Computed values

| compound | space group | case | method | remark | result |
|---|---|---|---|---|---|
| CaBi₂SnO₆ | R3 | - | DFT (r2SCAN) | - | formation energy per atom -1.85 eV/atom |
| CaMg₂S₃ | P3̄m1 | - | hybrid DFT (HSE06) | - | theoretical band gap 3.87 eV |
| NaCuF₂ | R3̄m | - | SevenNet-l3i5 (machine-learned potential) | - | elastic modulus C44 7.46 GPa; Poisson's ratio (Hill) 0.372; longitudinal wave velocity of the polycrystalline aggregate 3.841 km s⁻¹; vt (polycrystal) 1.734 km s⁻¹; θD^el 239.8 K |
| B₄PAsSb₂ | I4̄2m | - | DFT (PBEsol) | without LO-TO splitting | maximum zone-center phonon frequency (no LO-TO splitting) 699 cm-1 |
| stannite Cu2HgSnSe4 | I-42m | +1.5% shear strain between [001] and [110] | DFT (r2SCAN) | - | elastic strain energy 0.504 meV/atom; shear component of the stress tensor 0.442 GPa |
| YLiSe₂ | P3̄m1 | - | hybrid DFT (HSE06) | - | theoretical direct gap Eg,dir 3.050 eV |
| Ca₂NI | P6₃/mmc | +2% biaxial strain parallel to (101̄0) | DFT (LDA) | - | elastic strain energy 6.447 meV/atom; average of the two in-plane principal stresses (tension taken as positive) 2.322 GPa |
| SnGe5Si2 | Cmm2 | - | TPSS | - | density of electronic states g(E) within roughly 0.2 eV on either side of the Fermi level 0.028 states/eV per atom |
| TiSi2-type RuAl₂ | - | -1% biaxial strain parallel to (001) | hybrid DFT (HSE06) | - | volume 13.4 Å³/atom |
| CsBiSeS | Cm | - | DFT (PBEsol) | - | GH 18.54 GPa; Young's modulus E in the Hill approximation 47.59 GPa; max. Γ phonon freq. (computed cell) 215.0 cm-1; alloy formation enthalpy from the R3m parent compounds CsBiSe₂ and CsBiS₂ 5.834 meV/atom; Poisson's ratio (Hill) 0.283; longitudinal wave velocity of the polycrystalline aggregate 3.200 km s⁻¹ |
| hexagonal Na₃Sb | - | under 2 GPa pressure | DFT (PBEsol) | without LO-TO splitting | maximum zone-center phonon frequency (no LO-TO splitting) 213 cm-1 |
| YNi₂Zn | P6₃/mmc | - | DFT (PBEsol) | - | formation energy per atom -0.40 eV/atom |
| Pb₃SeTe₂ | Immm | +1% biaxial strain parallel to (001) | DFT (PBEsol) | - | volume 32.1 Å³/atom |
| Na₂InAsIBr₅ | P1 | - | DFT (PBEsol) | - | lowest zone-center optical phonon frequency (negative if imaginary) 34.15 cm-1 |
| Zr2Fe | I4/mcm | - | vdW-DF3-opt2 | - | density of electronic states g(E) within roughly 0.4 eV on either side of the Fermi level 1.101 states/eV per atom |
| Co₃Al | Fm3̄m | - | DFT (LDA) | - | magnetic moment 0.93 μB/atom |
| GaAlBi₂ | I4̄2d | - | DFT (PBEsol) | doubtful; metallic, and in good metals electrons carry most of the heat; the lattice part leaves out scattering by electrons, so may be too high | κL,c(300 K) 13.32 W m-1 K-1 |
| Ca₂SnSe₃ | Immm | - | DFT (r2SCAN) | - | max. Γ phonon freq. (computed cell) 220.5 cm-1 |
| TaNbSi₃C₅ | P3m1 | - | hybrid DFT (HSE06) | - | elastic modulus C44 71.31 GPa; Poisson's ratio (Hill) 0.276; longitudinal wave velocity of the polycrystalline aggregate 7.899 km s⁻¹; vt (polycrystal) 4.393 km s⁻¹; θD^el 639.0 K |
| Rb₂CdF₂Cl₂ | I4/mmm | - | hybrid DFT (HSE06) | - | volume 24.4 Å³/atom |
| Sc₂NS | R3m | - | hybrid DFT (HSE06) | - | volume 14.3 Å³/atom |
| CaPdRuGe₂ | I4̄m2 | - | hybrid DFT (HSE06) | - | formation energy per atom -0.72 eV/atom |
| ThCdNAs | R3̄m | - | hybrid DFT (HSE06) | without LO-TO splitting | maximum zone-center phonon frequency (no LO-TO splitting) 552 cm-1 |
| Au4Ag3 | I4/mmm | - | DFT (LDA) | - | theoretical band gap 0.00 eV |